Calculated properties

According to a mean-field microkinetic model on r²SCAN+rVV10//rev-vdW-DF2 (worse than guessing on published processes), thermal atomic layer deposition of Ru on Ru(0001) using [RuCl2(CO)3]2 and CH3CH(CH3)OH (doses: 10 Pa for 2 s then 100 Pa for 10 s, with 5 s purges) (remark: this model missed its lab check; the model has no sink for the precursor's carbon, so any that stays limits growth; no growth of Ru; that may be false, as this functional puts deposition too far uphill) has a net growth per cycle of ruthenium at a deposition temperature of 100 °C of 0.00 atoms/nm², a net growth per cycle of ruthenium at a deposition temperature of 200 °C of 0.00 atoms/nm² and a net growth per cycle of ruthenium at a deposition temperature of 300 °C of 0.026 atoms/nm².
At the RPBE//r²SCAN+rVV10 level, the reaction BH3(g) + H* → BH2* + H2(g) (exchange with a surface group; the two bonds swap partners) at a surface Si atom on H-terminated Si(110) (1.25 nm² cell) (remark: not checked against measurements; a higher saddle may lie on the way; no saddle was found) shows an Ea (relative to the adsorbed state) of 0.64 eV.